At the DD-RSH-CAM level, a Mg_i center in 4H-SiC (space group P6_3mc) shows a dNN(Mg–C) at q = +2 of 2.02 Å.